DFT results

Task: estimate the DFT-r2SCAN result for Mg substituting for Sc at the Σ5 (310)[001] symmetric tilt grain boundary in L12 Al3Sc (one solute atom per 1.06 nm²) (remark: not checked against measurements).
Answer: energy of the solute at its most stable segregation site minus that on a substitutional site in bulk Al₃Sc -0.99 eV

Q: What does DFT-r2SCAN give for Ru substituting for Sc at the coincidence interface of Al3Sc(111) with N-terminated TiN(111) (substituting on the most open Sc site, one solute atom per 0.87 nm², matched at 1:4 surface cells, rotated by 0°, TiN strained by -3.4% and -3.4%) (remark: not checked against measurements; an idealized interface, with no sites tried inside the TiN)?
A: The bulk-to-segregation-site energy difference for the solute, substitutional in bulk Al₃Sc as reference (negative = exothermic segregation) is -0.44 eV.

Task: estimate the DFT-PBEsol result for Mn substituting for Sc at the coincidence interface of Al3Sc(111) with Ru(0001) (one solute atom per 0.87 nm², matched at 3:13 surface cells, rotated by 16.1°, Ru strained by 2.7% and 2.7%) (remark: not checked against measurements; an idealized interface, with no sites tried inside the Ru).
Answer: energy of the solute at its most stable segregation site minus that on a substitutional site in bulk Al₃Sc -0.76 eV

Task: estimate the DFT-r2SCAN result for S on Sc sites at the coincidence-matched interface of N-terminated wurtzite AlN(0001̄) with Al₃Sc(111) (solute substitution for Sc at a distance of 1.3 Å from the interface plane, one solute per 1.16 nm², 4:13 surface-cell coincidence, 13.9° rotation, strain on AlN 3.2% and 3.2%) (remark: not checked against measurements; an idealized interface, with no sites tried inside the AlN; the solute relaxes over 1 Å off that site).
Answer: bulk-to-segregation-site energy difference for the solute, substitutional in bulk Al₃Sc as reference (negative = exothermic segregation) -2.43 eV

Q: What does DFT-r2SCAN give for Mn substituting for Sc at the coincidence interface of Al3Sc(111) with Si-terminated 3C-SiC(111) (one solute atom per 1.16 nm², matched at 4:13 surface cells, rotated by 13.9°, SiC strained by 4.1% and 4.1%) (remark: not checked against measurements; an idealized interface, with no sites tried inside the SiC)?
A: The energy of the solute at its most stable segregation site minus that on a substitutional site in bulk Al₃Sc is -1.41 eV.